Simulation summary

Calculations on vacancy-mediated Ni diffusion in ZrN in Fm-3m (on N's site, paired with a vacancy of N) with optB86b-vdW on r²SCAN geometries (remark: the same calculation in r2SCAN missed its lab check) yield an activation energy of diffusion at a fixed vacancy concentration of 3.02 eV.
Calculations on oxygen vacancy near the a-HfO2/a-InGa3Zn2O8 interface (0.1 Å into the amorphous HfO2 from interface 2, total charge +1, reaction: H in the O vacancy → the vacancy + H on a nearby anion) with HISS (remark: one path at one site in one model; not checked against measurements) yield a barrier for the forward reaction of 1.54 eV.
Calculations on the gas-phase dissociative electron attachment e⁻ + 4-MeC6H4NH2 → C7H7⁻ (SMILES Cc1cc[c]cc1) + NH2 (parent molecule: 4-methylaniline) with B2GP-PLYP-D3(BJ)//ωB97X-D3(BJ) (remark: not checked against measurements) yield a thermochemical onset at 0 K of 3.40 eV.
With transition-state theory on HSE06-D3(BJ)//r²SCAN+rVV10, we obtain for the reaction O-H* + MoOF4 → O-MoOF3* + HF at a full inhibitor layer of (dimethylamino)trimethylsilane (bound by SiMe3(NMe2) + H* → SiC3H9* + C2H7N; 2.7 per nm²), less one molecule per cell, on amorphous Al2O3 with 7.2 OH/nm² (1.11 nm² cell, gas at 10 Pa) (remark: not checked against measurements; one patch of a glass that a learned potential made; the slab has a lower form; with estimated vibrations) a log10 of the net turnover frequency in s⁻¹ at 250 °C, neglecting competing reactions of 4.2, a log10 of the net turnover frequency in s⁻¹ at 400 °C, neglecting competing reactions of 4.1 and a log10 of the net turnover frequency in s⁻¹ at 550 °C, neglecting competing reactions of 3.7.
With HSE06 (relaxed in HSE06) + transition-state theory with r²SCAN prefactors, we obtain for oxygen vacancy (V_O) in amorphous indium gallium zinc oxide with In:Ga:Zn = 1:4:1 (remark: a learned potential made the glass; not checked against measurements) a standard deviation across samples of the Arrhenius activation energy of defect diffusion, charge state +2, 100 to 400 °C of 0.37 eV.
Calculations on the reaction GeH4(g) → GeH3* + H* (dissociative adsorption) at the two atoms of one dimer (bare Si and bare Si) on clean Si(001)-(2×1) with a single subsurface P dopant atom just under the site (2.36 nm² cell) with RPBE//r²SCAN+rVV10 (remark: r2SCAN+rVV10 missed its lab check on barriers) yield an E_a from the adsorbed state of 0.35 eV, a relative energy of the transition state (zero = separated reactants) of 0.38 eV and a reverse activation barrier E_a(rev) of 2.20 eV.
With DFT (r2SCAN), we obtain for an unsupported (010) film with a thickness of 0.83 nm, made of NiSi in Pnma (5 atomic layers, 300 K, current along [001]) (remark: not checked against measurements) a ballistic conductance per unit width of 4.55 G₀/nm, a specific ballistic conductance G_b/A of 0.423 ×10¹⁵ S/m², a (G_bal/A)/(G_bal/A)_bulk of 0.841 and an electrical conductivity normalized to the bulk value for the same constant relaxation time of 0.498.
With rev-vdW-DF2, we obtain for the reaction SiICH3* → SiCH3* + I* on Si-terminated tetragonal MoSi2(112) (remark: this method missed its lab check; the saddle is mainly another motion than the bond's breaking) a reaction barrier measured from the adsorbed reactant of 0.12 eV.